NaCuF₄ (C2/m)
functional: HSE
calculated direct band gap: 4.09 eV